Simulation summary

With DFT-PBEsol, we obtain for a (100)-oriented ordered Ga0.2Al0.8P surface in Imm2 (7.7 Å film) an ionization energy of 5.69 eV.
With DFT-PBEsol, we obtain for a sheet of B6PN5 an ionization energy of 5.34 eV.